Q: What does r2SCAN give for Ag5TeO4 in C2/m?
A: The shear modulus is 30.1 GPa, the Young's modulus is 81.8 GPa, the Poisson ratio is 0.36, the density is 8.25 g/cm³, the hydrostatic bulk modulus is 94.4 GPa and the universal anisotropy index is 2.8.

Q: What does r2SCAN give for monoclinic FePt7Cu4 in C2/m, No. 12?
A: The site moments (Fe) is 3.51 μB.

Task: estimate the r2SCAN result for orthorhombic Hf4ZnIn2 in Cmmm, No. 65.
Answer: electrons per atom (filled shells, Hf 5d) 3.1, band centre from the Fermi level (filled shells, Hf 5d) -1.88 eV, electrons per atom (filled shells, Zn 3d) 9.9, band centre from the Fermi level (filled shells, Zn 3d) -7.51 eV, electrons per atom (filled shells, In 5s) 1.1 and band centre from the Fermi level (filled shells, In 5s) -5.75 eV

Q: What does r2SCAN+rVV10 give for monoclinic CuSnBr3 in C2/m, No. 12?
A: The volume is 28 Å³ per atom.

Q: What does r2SCAN give for orthorhombic KBeMnSe3 in Cmcm, No. 63?
A: The nearest neighbours (Be–Se) is 2.23 Å, the nearest neighbours (Mn–Se) is 2.57 Å and the nearest neighbours (K–Se) is 3.28 Å.

Q: What does r2SCAN give for orthorhombic La2Co2Al in Cmmm, No. 65?
A: The plasma frequency is 2.85 eV, the rms Fermi velocity is 3.76 ×10⁵ m/s, the resistivity times mean free path is 23.8 ×10⁻¹⁶ Ω m², the lowest plasma frequency is 2.19 eV, the highest plasma frequency is 3.17 eV and the resistivity times mean free path along best axis is 19.7 ×10⁻¹⁶ Ω m².

Q: What does r2SCAN give for tetragonal YbRu2Si2 in I4/mmm, No. 139?
A: The unscreened plasma energy of free electrons is 3.02 eV, the least unscreened plasma energy over polarisations is 2.95 eV, the lowest plasmon is 20.56 eV, the sunlight absorbed by an opaque piece is 47 %, the daylight through a 10 nm film is 31 % and the width of hyperbolic range is 0.00 eV.

Q: What does r2SCAN give for orthorhombic Y2Ru2In in Immm, No. 71?
A: The mean interband ε2 from 800 to 2500 nm is 31.

Task: estimate the r2SCAN+rVV10 result for the 121Sb Mössbauer spectrum of hexagonal EuAgSb in P63/mmc, No. 194.
Answer: isomer shift against InSb (Sb) 1.74 mm/s, quadrupole coupling (Sb) 6.18 mm/s, field gradient Vzz (Sb) -14.1 ×10²¹ V/m² and field gradient's asymmetry (Sb) 0.00

Task: estimate the r2SCAN+rVV10 shifted to the HSE06 gap result for orthorhombic Cs2PdCl2F2 in Cmmm, No. 65.
Answer: refractive index at long wavelengths 1.69, electronic permittivity 2.86, refractive index at 589 nm 1.72, birefringence at long wavelengths 0.196, birefringence at 589 nm 0.227 and Abbe number 32

Task: estimate the r2SCAN result for monoclinic Cr2Pd5Pt5 in C2/m, No. 12.
Answer: states at the Fermi level 1.23 per eV per atom

Task: estimate the r2SCAN+rVV10 result for Cs2MgU2S6 in C2/m.
Answer: states at the Fermi level 0.20 per eV per atom

Q: What does r2SCAN + spin-orbit coupling give for orthorhombic MnC5O5I in Cmcm, No. 63?
A: The valence spin splitting is 0.00 meV, the valence spin splitting coefficient α is 0.00 eV Å, the conduction spin splitting is 0.00 meV and the conduction spin splitting coefficient α is 0.00 eV Å.

Task: estimate the r2SCAN result for orthorhombic Pr4Mg5Ge6 in Cmc21, No. 36.
Answer: mean Bader basin volume (Pr) 22.9 Å³, mean Bader basin volume (Mg) 7.2 Å³ and mean Bader basin volume (Ge) 38.6 Å³

Task: estimate the r2SCAN result for monoclinic Ca2CuSi in P21/m, No. 11.
Answer: formation energy -0.4 eV per atom

Task: estimate the r2SCAN result for V2CrCo3 in Cmmm.
Answer: elastic constant (C11) 338 GPa, elastic constant (C12) 91.7 GPa, elastic constant (C13) 166 GPa, elastic constant (C22) 335 GPa, elastic constant (C23) 161 GPa and elastic constant (C33) 277 GPa

Task: estimate the r2SCAN result for ZrAgAl in Cmcm.
Answer: plasma frequency 2.75 eV, rms Fermi velocity 3.46 ×10⁵ m/s, resistivity times mean free path 24.3 ×10⁻¹⁶ Ω m², lowest plasma frequency 1.92 eV, highest plasma frequency 3.15 eV and resistivity times mean free path along best axis 17.9 ×10⁻¹⁶ Ω m²

Task: estimate the r2SCAN result for rhombohedral LaAu3Al7 in R-3c, No. 167.
Answer: mean interband ε2 from 800 to 2500 nm 28

Task: estimate the r2SCAN result for monoclinic K3AmO4 in P2/c, No. 13.
Answer: electron density of states mass 5.5 m_e, effective density of conduction states at 300 K 3.2e+20 per cm³, distance to the next conduction band of its spin 0.53 eV, distance to the conduction bottom of the other spin 2.22 eV, hole mass 6.8 m_e and hole density of states mass 5.5 m_e

Q: What does r2SCAN give for trigonal Cs2LiIrH6 in P-3m1, No. 164?
A: The calculated least direct gap with spin-orbit coupling is 3.28 eV.

Task: estimate the r2SCAN+rVV10 result for rhombohedral UHTe2 in R3m, No. 160.
Answer: mean electron effective mass 3.30 electron masses

Q: What does r2SCAN give for Mg3Pd3Al in R-3m?
A: The plasma frequency is 5.52 eV, the rms Fermi velocity is 6.80 ×10⁵ m/s, the resistivity times mean free path is 12.5 ×10⁻¹⁶ Ω m², the lowest plasma frequency is 5.41 eV, the highest plasma frequency is 5.74 eV and the resistivity times mean free path along best axis is 12.1 ×10⁻¹⁶ Ω m².

Q: What does r2SCAN give for tetragonal La2Au3GaAl4 in P-4m2, No. 115?
A: The interband ε2 (3 eV) is 12 and the interband ε2 (5 eV) is 7.9.

Task: estimate the r2SCAN + spin-orbit coupling result for monoclinic AcAl(PO4)2 in C2/m, No. 12.
Answer: valence spin splitting 0.00 meV, valence spin splitting coefficient α 0.00 eV Å, conduction spin splitting 0.00 meV and conduction spin splitting coefficient α 0.00 eV Å

Task: estimate the r2SCAN + spin-orbit coupling result for rhombohedral CsScSe2 in R-3m, No. 166.
Answer: valence split off energy 0.42 eV, valence spin splitting 0.00 meV, valence spin splitting coefficient α 0.00 eV Å, conduction spin splitting 0.00 meV and conduction spin splitting coefficient α 0.00 eV Å

Q: What does r2SCAN+U shifted to the HSE06 gap give for CsTiF4 in P4/nmm?
A: The refractive index at long wavelengths is 1.53, the electronic permittivity is 2.34, the refractive index at 589 nm is 1.54, the birefringence at long wavelengths is 0.047, the birefringence at 589 nm is 0.049 and the Abbe number is 66.

Task: estimate the r2SCAN+rVV10 result for orthorhombic LaCrSb3 in Pbcm, No. 57.
Answer: elastic constant (C44) 42.5 GPa, elastic constant (C55) 42.0 GPa and elastic constant (C66) 27.3 GPa

Task: estimate the r2SCAN result for YCo2Al3 in Imma.
Answer: mean Bader basin volume (Y) 15.6 Å³, mean Bader basin volume (Co) 22.9 Å³ and mean Bader basin volume (Al) 11.3 Å³

Q: What does r2SCAN+rVV10 give for monoclinic AgTe2S4 in C2/m, No. 12?
A: The interband ε2 (3 eV) is 20 and the interband ε2 (5 eV) is 6.3.

Task: estimate the r2SCAN result for MnZn2 in I41/amd.
Answer: nearest neighbours (Mn–Zn) 2.64 Å and nearest neighbours (Zn–Zn) 2.65 Å

Task: estimate the r2SCAN+rVV10 shifted to the HSE06 gap result for CsCaYBr6 in P-31c.
Answer: onset of direct absorption at 1 per μm 5.91 eV, calculated onset above band gap 0.02 eV, onset of direct absorption at 10 per μm 5.97 eV, direct absorption at 589 nm 0.00 per μm and efficiency of an ideal solar cell 0.5 μm thick by direct absorption 0.0 %

Q: What does r2SCAN give for rhombohedral Fr2HfTe3O12 in R-3m, No. 166?
A: The electron density of states mass is 0.40 m_e, the effective density of conduction states at 300 K is 6.4e+18 per cm³, the distance to the next conduction band is 3.17 eV, the hole mass is 2.9 m_e, the hole density of states mass is 8.4 m_e and the effective density of valence states at 300 K is 6.1e+20 per cm³.